Calculated properties

We ran DFT-PBEsol on ordered Cd$_{0.625}$Mg$_{0.375}$S$_{0.875}$Te$_{0.125}$ (space group Cm, monoclinic) and found that its hole conductivity effective mass (directional harmonic mean) is 0.469 m₀ and its median optical transition energy is 5.578 eV.

We ran DFT-PBEsol on PbMg$_{2}$Se$_{2}$Te (space group Immm, orthorhombic) and found that its hole conductivity effective mass (directional harmonic mean) is 0.135 m₀.

We ran DFT-r2SCAN on Rb$_{3}$NbSe$_{3}$Te (space group Cc, monoclinic) and found that its hole conductivity effective mass (directional harmonic mean) is 1.925 m₀ and its energy relative to the ordered R3m structure is 1.183 meV atom⁻¹.

When HfO2 (space group P42/nmc) is calculated with WC (remark: doubtful), the hole conductivity effective mass (directional harmonic mean) is 1.186 m₀.

When RbAlP (space group C2/m, monoclinic) is calculated with DFT-r2SCAN, the hole conductivity effective mass (directional harmonic mean) is 0.484 m₀, the Hill-averaged shear modulus G$_{H}$ is 21.38 GPa, the isotropic Young's modulus in the Voigt–Reuss–Hill (VRH) scheme is 52.37 GPa, the Poisson's ratio from the Hill-averaged bulk and shear moduli is 0.225 and the longitudinal sound velocity v$_{l}$ (polycrystalline) is 4.430 km/s.

When Ba2TlNbO6 (space group R-3) (+0.8% uniaxial strain along [0001]) is calculated with mBJ (remark: doubtful), the hole conductivity effective mass (directional harmonic mean) is 0.761 m₀.

When ordered In$_{0.5}$Al$_{0.5}$BN$_{2}$ (space group I$\bar{4}$2m, tetragonal) is calculated with v2-sregTM (remark: doubtful), the hole conductivity effective mass (directional harmonic mean) is 0.622 m₀.

When LaYScAlO$_{6}$ (space group R3, rhombohedral) is calculated with LDA (VWN) (remark: doubtful), the hole conductivity effective mass (directional harmonic mean) is 1.049 m₀.